amorphous TiO2 with 4.1 OH/nm², tetrakis(tert-butoxo)hafnium adsorbed, 1.46 nm² surface unit cell by r2SCAN+rVV10 (remark: not checked against measurements; crowded by its periodic images; one patch of a glass that a learned potential made) → non-dissociative adsorption energy (negative if bound) -2.47 eV
gaseous tBuSH, name: tert-butanethiol by ωB97X-D3(BJ) → vibrational zero-point energy 3.589 eV
monoclinic ZrO2 (space group P21/c), vacancy of O next to a vacancy of Zr, in its lowest form at each charge by r²SCAN (remark: the supercell may bias an open shell's anisotropy; not checked against measurements) → lowest of the three principal elastic dipole components, charge -3, Fermi level pinned to the VBM (positive = lattice dilation) 1.7 eV, second-largest principal value of the elastic dipole tensor Pij at q = -3 with the Fermi level at the valence band edge (positive sign for expansion) 4.1 eV, largest eigenvalue of the defect force-dipole tensor at charge -3, with the Fermi level at the valence band edge (positive when the defect expands the lattice) 16.0 eV
InGaZnO4 (amorphous, low density, 5.24 g/cm³), O atom (bonded to 2 In and 1 Zn; 3.88 Å from the defect) at interstitial H (charge -1; as a hydroxyl; nearest metals In at 2.6 Å, In at 2.6 Å, Ga at 2.7 Å, Ga at 2.8 Å and In at 2.8 Å) by r²SCAN (remark: such values missed their lab check; a learned potential made the glass; metals trap two of the electrons, and in HSE06 such forms are almost never as stable as charge +1) → ¹⁷O quadrupolar coupling constant C_Q 4.23 MHz, electric field gradient asymmetry parameter 0.72
sp²-bonded amorphous BN with a single In interstitial, EF at midgap by PBEsol on r2SCAN geometries (remark: not checked against measurements; the glass is a bond-switching model) → most stable charge state 1 e
V_O–F complex near the a-HfO2/a-InGa3Zn2O8 interface, d_int = 5.8 Å (in a-HfO2, from interface #1) by HISS (remark: one site in one model; shallow levels aren't counted) → charge state stable throughout the band gap of amorphous InGa3Zn2O8 1 e
amorphous oxide with a metal composition of In:Ga:Zn = 2:1:3, O atom (bonded to 1 In, 1 Ga and 1 Zn; 2.83 Å from the defect) at an O vacancy (charge +2; the missing O was bonded to 2 In, 1 Ga and 1 Zn; nearest metals In at 2.4 Å, In at 2.5 Å, Zn at 2.6 Å, Ga at 2.8 Å and Zn at 2.9 Å) by r²SCAN (remark: such values missed their lab check; a learned potential made the glass) → ¹⁷O quadrupolar coupling constant C_Q 4.82 MHz, electric field gradient asymmetry parameter 0.48
fluorite-type CoSi2 (space group Fm-3m), interstitial H, in the lowest form on its migration path by r²SCAN (remark: not checked against measurements) → lowest eigenvalue of the elastic dipole tensor (positive for lattice expansion) 0.2 eV, intermediate eigenvalue of the elastic dipole tensor (positive for lattice expansion) 4.3 eV, largest principal value of the elastic dipole tensor (positive for lattice expansion) 4.3 eV